With r2SCAN+rVV10//rev-vdW-DF2, we obtain for Mo(acac)3* → Mo(CH3C(O)CC(CH3)O)(acac)2* + H* on C2H5-modified Mo(110) (C2H5 coverage 3.4 nm⁻²) (1.75 nm² cell, acac: acetylacetonate) (remark: the same calculation in rev-vdW-DF2 missed its lab check on clean surfaces' barriers) a transition-state energy relative to the adsorbed reactant of 0.22 eV, an E_a,app (from the gas-phase reactant) of -3.83 eV and a transition-state energy relative to that on the clean surface, both referenced to the gas phase of 2.58 eV. Calculations on the reaction CO* → C* + O* on Al/Co-terminated CoAl(110) precovered with 6.6 O per nm² (surface cell area 0.91 nm²) with r2SCAN+rVV10//rev-vdW-DF2 (remark: the same calculation in rev-vdW-DF2 missed its lab check on clean surfaces' barriers; the energy of spin polarization is rev-vdW-DF2's; the program warned about an electronic state; the slab's lower magnetic state isn't used) yield a transition-state energy relative to the adsorbed reactant of 1.67 eV. Calculations on the reaction Rh(acac)(CO)2* → Rh(CH3C(O)CHC(CH2)O)(CO)2* + H* on Rh(211) precovered with 5.6 CH3 per nm² (1.78 nm² cell, acac: acetylacetonate) with rev-vdW-DF2 (remark: this method missed its lab check on clean surfaces' barriers) yield a transition-state energy relative to the adsorbed reactant of 0.52 eV and an E_a,app (from the gas-phase reactant) of -1.82 eV. Calculations on the reaction IrCp(CO)2* → Ir(cyclo[CCHCHCHCH])(CO)2* + H* on Ir(211) precovered with 7.7 NH per nm² (surface cell area 1.82 nm²) with rev-vdW-DF2 (remark: this method missed its lab check on clean surfaces' barriers) yield a transition-state energy relative to the adsorbed reactant of 0.67 eV, an E_a,app (from the gas-phase reactant) of -2.13 eV and a transition-state energy relative to that on the clean surface, both referenced to the gas phase of 2.04 eV.